Task: estimate the r²SCAN+rVV10 result for a gain peak (mostly the O-H stretch of hydrogen-bonded OH bonded to Si; the lower in wavenumber of 2 such) in the infrared difference spectrum (after less before, reacting groups only, field normal to the surface, 20 cm-1 line width) of the step Hf-O-H* + InMe3 → Hf-O-InMe2* + CH4 (earlier: HfCl4 binds at O-H and loses Cl as HCl, then H2O replaces the grafted group's Cl with OH, releasing HCl (three times)) on (101)-oriented alpha-cristobalite SiO2 with 4.9 Q3 Si-OH surface sites per nm² (1.6 nm² cell) (remark: such values missed their lab check in r2SCAN+rVV10; the product may have lower forms).
Answer: ν̃_harm 2965 1/cm

Q: What does r²SCAN+rVV10 give for the band of the symmetric N-H stretch of weakly hydrogen-bonded NH2 bonded to Si (6 modes per cell) at the reacting site before the step N-H* + HfBr4 → N-HfBr3* + HBr on β-Si3N4(0001) with 6.0 NH2/nm² and 6.0 NH/nm² (1.5 nm² cell) (remark: such values missed their lab check in r2SCAN+rVV10)?
A: The mean harmonic wavenumber weighted by IR intensity is 3499 1/cm and the harmonic wavenumber after deuteration (H → D) is 2529 1/cm.

Q: What does rev-vdW-DF2 give for the band of the bend of OH bonded to two Hf (the highest in wavenumber of 5 such; one mode per cell) at the reacting site before the step O-H* + RuCp2 → O-Ru(C5H5)* + CpH on hydroxylated (-111) face of monoclinic-phase HfO2 with singly coordinated OH at 2.3 nm⁻² and bridging OH at 2.3 nm⁻² (1.3 nm² cell) (remark: such values missed their lab check in r2SCAN+rVV10)?
A: The ν̃_harm is 1075 1/cm.

Q: What does r²SCAN+rVV10 give for the band of the C-H stretch of CH bonded to two C and Hf (5 modes per cell) at the reacting site after the step HfCp(NMe2)3 → Hf(C5H5)(NMe2)2* + NMe2* on bare Si(100), with buckled dimers (p(2×2)) (1.2 nm² cell) (remark: the product may have lower forms)?
A: The mean harmonic wavenumber weighted by IR intensity is 3158 1/cm, the 0→1 transition wavenumber (Morse oscillator estimate) is 3022 1/cm and the harmonic wavenumber after deuteration (H → D) is 2340 1/cm.